Calculated properties

Within LAK on r2SCAN geometries, an O atom (neighbours Zn at 1.93 Å (which has 4 O), In at 2.14 Å (5 O), In at 2.16 Å (6 O), In at 2.47 Å (5 O); 2.23 Å from the defect) at an O vacancy holding one H (charge -1; as H on metal; the missing O was bonded to 3 In and 1 Zn; nearest metals In at 1.8 Å, In at 2.1 Å, Zn at 2.2 Å, In at 2.3 Å and Ga at 3.2 Å) in amorphous In-Ga-Zn oxide (In:Ga:Zn = 2:1:1) (remark: such values missed their lab check; a learned potential made the glass; it may ionize in a larger cell; metals trap two of the electrons, and in HSE06 such forms are almost never as stable as charge +1) is found to have a ¹⁷O quadrupole coupling C_Q (eQV_zz/h) of -3.29 MHz and an EFG asymmetry parameter η of 0.77.